DFT results

r2SCAN+rVV10 run on ZnSi₂O₅ (#67) finished: mean atomic volume = 14.6 Å³/atom
r²SCAN run on Nb₅Co₃ intermetallic (#65) finished: mean atomic volume = 15.4 Å³/atom
r²SCAN run on ThMn₃Au₂ intermetallic (#191) finished: mean atomic volume = 19.5 Å³/atom
r2SCAN+rVV10 run on Zr₂Te₃F₂ (#14) finished: mean atomic volume = 25.3 Å³/atom
optB86b-vdW run on Bi₂SnSb₂Se₄ (#164) finished: mean atomic volume = 29.1 Å³/atom
r²SCAN run on Mn₃Ir₄Ga intermetallic (#187) finished: mean atomic volume = 14.0 Å³/atom
r2SCAN+rVV10 run on yttrium copper aluminum phosphide YCuAlP (#59) finished: mean atomic volume = 18.3 Å³/atom
r²SCAN run on Cu4TaO4 (P2/c) finished: mean atomic volume = 12.8 Å³/atom
r2SCAN+rVV10 run on titanium telluride Ti₄Te₅ (#1) finished: mean atomic volume = 24.5 Å³/atom
HSE06+D3 run on MgGe(OH)₆ (#2) finished: mean atomic volume = 7.2 Å³/atom
r2SCAN+rVV10 run on NiP₂Se₇ (#2) finished: mean atomic volume = 24.9 Å³/atom
r2SCAN+D4 run on LiCdBi intermetallic (#216) finished: mean atomic volume = 26.0 Å³/atom
r²SCAN run on CaFeZnAs2 (P4/nmm) finished: mean atomic volume = 19.5 Å³/atom
r²SCAN run on V2GaSn (Fm-3m) finished: mean atomic volume = 16.7 Å³/atom
HSE06+D3 run on rhodium vanadium sulfide RhVS₄ (#76) finished: mean atomic volume = 16.5 Å³/atom
HSE06 run on manganese molybdenum fluoride Mn₂MoF₇ (#20) finished: mean atomic volume = 13.6 Å³/atom
r2SCAN+rVV10 run on Ti₃CTe (#12) finished: mean atomic volume = 15.2 Å³/atom
HSE06 run on cesium cobalt iron oxide Cs₃CoFe₃O₈ (#1) finished: mean atomic volume = 19.3 Å³/atom
r2SCAN+rVV10 run on Si₃As₂Se₃ (#36) finished: mean atomic volume = 23.5 Å³/atom
r²SCAN run on manganese aluminum tin silicide Mn₂AlSn₃Si₃ (#63) finished: mean atomic volume = 17.9 Å³/atom
HSE06+D3 run on MnRuO₃(SO₄) (#2) finished: mean atomic volume = 13.9 Å³/atom
r²SCAN run on MnCo₃ intermetallic (#123) finished: mean atomic volume = 11.5 Å³/atom
r2SCAN+rVV10 run on niobium nickel selenide NbNi₃Se₅ (#11) finished: mean atomic volume = 18.5 Å³/atom
r2SCAN+rVV10 run on Na₂MoO₃(O₂) (#1), spin-restricted finished: mean atomic volume = 12.5 Å³/atom